First-principles data

At the vdW-DF-cx level, BiFPo in R-3m shows a total magnetic moment per atom of 0.00 Bohr magnetons per atom.
According to HSE06, on the structure from r2SCAN, of the electrons alone, at long wavelengths, F<sub>4</sub>MgTl<sub>2</sub> in I4/mmm has an optical birefringence from the HSE06 hybrid functional of 0.044 and a refractive index n (HSE06) of 1.785.
According to r2SCAN+rVV10, Cl<sub>3</sub>RhTe<sub>6</sub> in R-3c has a CBM effective mass of 0.96 mₑ.
According to r²SCAN, Ca<sub>2</sub>Ge<sub>3</sub>Zn in P6<sub>3</sub>/mmc has a solar-weighted absorptance of a planar surface of 52 %, a plasmonic figure of merit −ε′/ε″ at 300 nm of 0.49, a power reflection coefficient at 300 nm of 53 %, a T<sub>vis</sub> (daylight, 10 nm thick film) of 18 % and a polarization contrast in reflectance at 300 nm of 18 points.
According to r²SCAN, defect chalcopyrite zinc aluminum selenide has a static relative permittivity of 8.3.
At the r2SCAN, of the electrons alone, at long wavelengths level, disodium tin trioxide (Na<sub>2</sub>SnO<sub>3</sub>) in C2/m shows a double refraction of 0.138 and an index of refraction of 1.792.
According to HSE06, on the structure from r2SCAN+rVV10, beryllium difluoride (BeF<sub>2</sub>) in P6<sub>3</sub>mc has an ion-clamped dielectric constant from the HSE06 hybrid functional of 1.54.
According to HSE, CuKMnS<sub>2</sub> in I-4m2 has a calculated bandgap of 2.95 eV.
According to r2SCAN+rVV10, K<sub>3</sub>SSbSe<sub>3</sub> in Cc has a total magnetic moment per atom of 0.00 Bohr magnetons per atom.
At the r²SCAN level, calcium indium oxide (CaIn<sub>2</sub>O<sub>4</sub>) in R-3m shows a total magnetic moment per atom of 0.00 Bohr magnetons per atom.
According to r²SCAN, Mn<sub>2</sub>Si<sub>2</sub>Th in I4/mmm has an enthalpy of formation of -0.64 eV/atom.
According to r²SCAN, orthorhombic zinc monoantimonide in Pbca has a total magnetic moment per atom of 0.00 Bohr magnetons per atom.
In experiments on LiInTe2 (tetragonal, I-42d), the density is 4.87 g/cm³. According to r2SCAN+rVV10, lithium indium ditelluride (LiInTe<sub>2</sub>) in P3m1 has a calculated density of 5.33 g/cm³, a ΔE vs. competing phases of 106 meV per atom and an atomisation energy per atom of 2.96 eV/atom.
According to r²SCAN, CsCu<sub>3</sub>Te<sub>2</sub> in C2/m has a V/N of 25.8 Å³ per atom.
At the LDA level, CuKTe<sub>2</sub> in P4/nmm shows an enthalpy of formation of -0.47 eV/atom.
According to r²SCAN, C<sub>2</sub>O<sub>2</sub>Tl in C2/m has a calculated density of 5.14 g/cm³, a ΔE vs. competing phases of 279 meV per atom and an atomisation energy per atom of 5.26 eV/atom.